LiAl2NbO6 (R3) by MACE-MPA-0 (machine-learned potential) -> polycrystalline shear modulus in the Voigt-Reuss-Hill approximation 71.75 GPa, E_VRH 183.6 GPa, elastic stiffness constant C11 279.4 GPa, elastic stiffness constant C12 124.5 GPa, elastic stiffness constant C13 57.28 GPa, elastic stiffness constant C33 232.1 GPa